otherwise clean Ge (001)-2×1 surface with −1.5% in-plane lattice strain, reaction BH2* → BH* + H* (decomposition of an adsorbed fragment; the group's H moves to a surface Ge atom that is three or more bonds from its site, and its B atom bonds to a surface Ge atom that is two bonds from its site) at the two atoms of one dimer (Ge-BH2 and Ge-H), in-plane supercell area 2.48 nm² by RPBE//r²SCAN+rVV10 (remark: not checked against measurements; the surface rearranged as it relaxed) → ΔE_r (product at best site found) 0.15 eV
CH3OH* → CH2OH* + H* on Ru(0001) at a precoverage of 1.3 COD per nm², 1.59 nm² cell, cod: 1,5-cyclooctadiene by optB88-vdW//rev-vdW-DF2 (remark: not checked against measurements) → energy change of the surface reaction, each species adsorbed on its own -0.05 eV